Q: What does r2SCAN+rVV10 give for the band of the umbrella of CH3 bonded to O (2 modes per cell) at the reacting site after the step O-H* + O-Hf(OMe)3* → (O)2Hf(OMe)2* + MeOH (earlier: Hf(OMe)4 monomer binds at O-H and loses OMe as MeOH) on a-SiO2 with 4.1 surface OH sites per nm² (cell area 1.5 nm²) (remark: such values missed their lab check in r2SCAN+rVV10; one small patch, and a learned potential made the glass; the product may have lower forms)?
A: The intensity-weighted average harmonic wavenumber is 1471 cm^-1 and the harmonic vibrational frequency upon H-to-D isotopic substitution is 1095 cm^-1.